Simulation summary

- FeCoRuGe in P3m1, P3m1-type order, 33% pairs of dissimilar atoms: HISS density of states within about 0.4 eV of the Fermi level 0.210 states/eV per atom, spin polarisation near the Fermi level 41.71 %, largest spin moment on one atom 3.507 μB
- Pd$_{4}$CuAgSn$_{2}$ in P4/nmm, 4 GPa: GGA-PBEsol density of states within about 0.4 eV of the Fermi level 0.389 states/eV per atom